Calculated properties

Y3Sc2AlN6 (space group Cmmm)
functional: HSE06
E_f: -1.66 eV/atom

MoRh2Al (space group P4/mmm)
functional: r2SCAN+rVV10+SOC
E_f: -0.64 eV/atom

Hf2SnS4Se2 (space group Cm)
functional: LDA
E_f: -1.14 eV/atom

In5AsSb4 (space group R3m)
functional: PET-OMAD-S (machine-learned potential)
E_f: -0.09 eV/atom

RbKTl2BrCl3 (space group Pm)
functional: PET-MAD-S 1.6 (machine-learned potential)
E_f: -1.68 eV/atom

Lu4Au3Li (space group P4/mmm)
functional: LDA+SOC
remark: doubtful: it includes the strain energy of another functional's geometry
E_f: -0.63 eV/atom

In2BP3 (space group Imm2)
functional: r2SCAN
E_f: -0.17 eV/atom

Mo3Co (space group Cmmm)
functional: HSE06
remark: doubtful: it includes the strain energy of another functional's geometry
E_f: 0.31 eV/atom

cadmium metaniobate (space group C2/m)
functional: PBEsol
E_f: -2.39 eV/atom

CaAlGa3O7 (space group P1)
functional: SevenNet-0 (machine-learned potential)
E_f: -2.37 eV/atom

Ti5NbRh2 (space group P-4m2)
functional: r2SCAN+SOC
E_f: -0.43 eV/atom

ScYAl2N4 (space group P2/m)
functional: PET-OMAD-S (machine-learned potential)
E_f: -1.52 eV/atom

Mg2Sc2N2SO (space group I4/mmm)
functional: RPA@r2SCAN
E_f: -1.98 eV/atom

YRuAl (space group P-62m)
functional: WC
E_f: -0.55 eV/atom

CsRbGeBr4 (space group I4mm)
functional: LDA
E_f: -1.56 eV/atom

Ca2GeO4 (space group Pbam)
functional: vdW-DF-cx
E_f: -2.79 eV/atom

Pt3Se4S4 (space group R3)
functional: LDA
remark: doubtful: it includes the strain energy of another functional's geometry
E_f: -0.24 eV/atom

V2MoCr (space group F-43m)
functional: PET-OMat-S (machine-learned potential)
E_f: -0.06 eV/atom

Al3B2P5 (space group Imm2)
functional: LDA
remark: doubtful: it includes the strain energy of another functional's geometry
E_f: -0.35 eV/atom

Nb10AgAu (space group C2/m)
functional: HSE06
E_f: 0.05 eV/atom

PdGaO2 (space group P63/mmc)
functional: SevenNet-l3i5 (machine-learned potential)
E_f: -1.20 eV/atom

ZrTa2Al4 (space group I4/mmm)
functional: r2SCAN
E_f: -0.42 eV/atom

Te4AsP3I4 (space group P3m1)
functional: LDA+SOC
remark: doubtful: it includes the strain energy of another functional's geometry
E_f: -0.18 eV/atom

WMoN (space group P4/nmm)
functional: WC
E_f: -0.40 eV/atom